indium arsenide (InAs) (space group P63mc), inversion boundary (IDB* model) with (10-10) boundary plane, with a periodicity of 30 Å by r2SCAN meta-GGA (remark: not checked against measurements) -> computed band gap of the perfect crystal 0.139 eV
silicon carbide (SiC) (space group P63mc), stacking fault with Zhdanov notation (3,2) on (0001), 4H polytype, Zhdanov stacking sequence running towards the silicon face, periodically repeated at 53 Å intervals by r2SCAN meta-GGA (remark: not checked against measurements) -> computed band gap of the perfect crystal 2.607 eV
GaP (space group P63mc), I1 stacking fault on (0001), repeated every 48 Å by HSE06 on r²SCAN geometries -> computed band gap of the perfect crystal 2.179 eV
carbon (C) (space group Fd-3m), (111) ISF, 3% compressive strain normal to the plane, including the work done against the constant normal stress, periodic repeat of 46 Å by HSE06 on r²SCAN geometries (remark: not checked against measurements) -> computed band gap of the perfect crystal 5.276 eV